{"formula": "amorphous InGaZnO₄ (a-InGaZnO₄)", "case": "Zn atom (bonded to 4 O at 1.92 to 2.02 Å), pristine structure from quench run 8", "xc": "LAK on r2SCAN geometries", "remark": "such values missed their lab check; a learned potential made the glass", "⁶⁷Zn quadrupolar coupling constant C_Q [MHz]": 19.2}